DFT results

With r²SCAN+D3(BJ), we obtain for In2OTe2 in I41md, no. 109 a formation energy of -0.56 eV per atom. With PBEsol, we obtain for MoS3 in Imma, no. 74 (+2% biaxial strain in the (001) plane) a lowest zone-centre optic mode frequency (negative when imaginary) of -87.94 cm-1. Calculations on Cd3STe2 in Imm2, no. 44 (-3% biaxial strain in the (001) plane) with PBEsol+D4+SOC yield an energy difference ΔE with respect to the unstrained lattice of 7.452 meV per atom and a half-trace of the in-plane stress tensor (compression negative) of -1.361 GPa. With PBEsol, we obtain for HfAg2LiNaS4 in P-42m, no. 111 (+2% biaxial strain in the (001) plane) a static dielectric constant κ of 6.9. With PBEsol, we obtain for Al4GaN2P3 in I-4m2, no. 119 (+1.6% biaxial strain in the (001) plane) a mean atomic volume of 15.8 Å³/atom. With PBEsol, we obtain for InSrGeH in P3m1, no. 156 a polycrystalline shear modulus in the Voigt-Reuss-Hill approximation of 33.73 GPa, a Young's modulus (Voigt–Reuss–Hill average) of 81.34 GPa, an elastic stiffness coefficient c11 of 119.1 GPa, an elastic stiffness coefficient c12 of 35.29 GPa and an elastic stiffness coefficient c13 of 22.04 GPa. Calculations on SnZnSb2 in I-42d, no. 122 (-0.75% biaxial strain in the (110) plane) with GAM (remark: without LO-TO splitting) yield a top zone-centre optical mode of 170 cm-1. Calculations on AlSr in Pm-3m, no. 221 with LDA (remark: doubtful) yield a D(E) averaged from about 0.2 eV below to about 0.2 eV above EF of 0.630 states/eV per atom and an average electron speed at the Fermi level of 6.166 10⁵ m/s. With r²SCAN, we obtain for CdMg6O7 in Immm, no. 71 (on the lattice of Mg6ZnO7) an average nearest-neighbor distance of 2.054 Å and a mean distance d_avg of the 6 nearest atoms from the Cd site of 2.219 Å. Calculations on Ag2Y in I4/mmm, no. 139 with r²SCAN yield a mean atomic volume of 21.2 Å³/atom. Calculations on Pb3Zn2Se2Te3 in Cm with r²SCAN yield a polycrystalline shear modulus in the Voigt-Reuss-Hill approximation of 11.26 GPa, a Young's modulus (Voigt–Reuss–Hill average) of 28.98 GPa, a maximum zone-centre vibrational frequency of the computational cell of 239.9 cm-1, a νH of 0.287, a longitudinal sound velocity vl (polycrystalline) of 2.403 km/s and a shear sound speed (polycrystalline) of 1.314 km/s. Calculations on RbIF6 in R-3m, no. 166 with TM yield a mh* (harmonic average over directions) of 2.808 m_0.